Computed values

According to r2SCAN+rVV10, the etch step (*CH2)2(*O)SiF + HF(g) + H2O(g) → (*CH2)2SiF2 + *OH + H2O(g) (HF breaking the Si-O back bond, with H2O as the proton's relay; CH2 in place of two of the site's O neighbours) on α-cristobalite SiO2(101) with 4.9 single silanols per nm² (1.63 nm² cell) has a r(Si–F) (newly formed bond, product) of 1.60 Å and a r(O–H) (newly formed bond, product) of 0.96 Å.